First-principles data

r2SCAN gives a (110) slab of VRh in Cmmm, no. 65 (top layer V, then Rh) a work function of 4.71 eV.
r2SCAN predicts that Zn incorporated on the Ga sublattice complexed with O incorporated on the As sublattice in gallium monoarsenide has a lowest energy found relative to the nearest pair (charge 0, 4.7 Å apart) of 0.49 eV.
r2SCAN+rVV10 with HSE06 band edges gives P incorporated on the Se sublattice in Ag<sub>3</sub>AsSe<sub>4</sub> in Pmn2<sub>1</sub>, no. 31 (site 4b at 0.24 0.63 0.5, in the growth that favours it most) (remark: further charges may be stable) a formation energy with Fermi level at valence band top (charge +1) of 2.06 eV and a formation energy with Fermi level at valence band top (charge -1) of 2.15 eV.
HSE06 gives a (10-10) slab of Ca<sub>3</sub>SeS<sub>2</sub> in P-3m1, no. 164 (top layer Ca (out of CaS), then S (out of CaS) and CaSe, from the bulk band edges) an electron affinity of 0.21 eV.